crystal & space group & case & theory & remark & E_vac − E_F [eV] & experimental value \\
\hline
Nb2CrRuN2 & P4mm & (110) surface, 8.5 Å film & PBEsol & - & 3.83 & - \\
niobium platinum germanide NbPtGe & P21/m & (010) surface, 5.8 Å film & r2SCAN & - & 4.62 & - \\
scandium zirconium germanide ScZrGe4 & Amm2 & (010) surface, 3.8 Å film & r2SCAN & doubtful & 4.61 & - \\
iron cobalt silicide FeCoSi & P-62m & (10-10) surface, 20.3 Å film & HSE06 & doubtful & 4.27 & - \\
NiPt5GeSi2 (100) surface & I-4m2 & 3.9 Å film & vdW-DF2 & - & 5.15 & - \\
intermetallic Co2Pd3Ni2 (11-20) surface & R3m & 6.5 Å film & PBEsol & - & 4.63 & - \\
intermetallic Ag3Cu4 (11-20) surface & R-3m & 4.1 Å film & WC & doubtful: the k-mesh, or the interpolation on it, may be too coarse & 4.28 & - \\
zirconium niobium aluminum carbide ZrNbAlC & P-6m2 & (11-20) surface, 6.3 Å film & r2SCAN & - & 3.10 & - \\
intermetallic Co2Pt (001) surface & I41/amd & 11.0 Å film & r2SCAN & - & 4.89 & - \\
intermetallic WAu (110) surface & Pm-3m & 4.5 Å film & r2SCAN & - & 4.98 & - \\
intermetallic Nb5IrRh4 (110) surface & P4/mmm & 6.0 Å film & r2SCAN & - & 4.41 & - \\
Fe2Rh6B & Fm-3m & (111) surface, 8.9 Å film & r2SCAN & - & 5.11 & - \\
actinium platinum iodide AcPtI & - & neutral antisite I on the Pt sublattice (IPt) in a sheet, 24-atom cell & r2SCAN & doubtful & 4.32 & - \\
intermetallic BaAuZnIn (11-20) surface & R3m & 11.4 Å film & LDA & - & 2.78 & - \\
Sc2SbBi (010) surface & Pbcm & 10.8 Å film & PBEsol & - & 4.62 & - \\
HfAu5 & Cmmm & (010) surface, 6.0 Å film & HISS & - & 5.05 & - \\
BaPdCuSb2 & P4/nmm & (100) surface, 7.0 Å film & LDA & - & 4.16 & - \\
Sc4AsSe4 & I4/m & (110) surface, 18.0 Å film & r²SCAN+rVV10 & - & 3.76 & - \\
SrMg5In2 & Immm & (010) surface, 4.3 Å film & HSEsol & - & 3.17 & - \\
intermetallic TiCo3 (0001) surface & R-3m & 6.1 Å film & PBEsol & - & 4.92 & - \\
intermetallic TiPd2 (001) surface & I4/mmm & 12.9 Å film & HISS & - & 4.56 & - \\
Pd (0001) surface & R-3m & 20.4 Å film & HSEsol & - & 5.48 & Pd (Fm-3m): work function 4.99 eV (Richardson value, thermionic emission) \\
intermetallic Mg3Hf2 (11-20) surface & R-3m & 6.3 Å film & HSE06 & - & 3.27 & - \\
Te (0001) surface & P3121 & 7.9 Å film & LDA & - & 4.70 & Te (P3121): work function 5 eV (photoelectric) \\
vanadium molybdenum arsenide VMoAs4 & Cm & (010) surface, 8.2 Å film & HSE06 & - & 4.67 & - \\
intermetallic MnFeCoNi (11-20) surface & P3m1 & 3.7 Å film & PBEsol & doubtful: the cells may differ in a second way, such as a distortion that only some of them made, so their differences needn't come from the stated change & 4.14 & - \\
FeNi5 & Cmmm & (010) surface, 20.8 Å film & LDA & - & 4.66 & - \\
vanadium oxide VO & P4/nmm & (100) surface, 9.8 Å film & HSE06 & doubtful & 2.85 & - \\
intermetallic YNiAl3 (001) surface & Pnma & 15.8 Å film & r2SCAN & - & 2.93 & - \\
intermetallic Hf6Zn7 (10-11) surface & R-3m & 4.4 Å film & vdW-DF2 & doubtful & 3.24 & - \\
zirconium niobium telluride Zr2NbTe6 & C2/m & nanosheet, 1 layer & HSE06+D3(BJ) & - & 4.79 & - \\
manganese nitride MnN & I4/m & (110) surface, 10.5 Å film & r2SCAN & - & 5.41 & - \\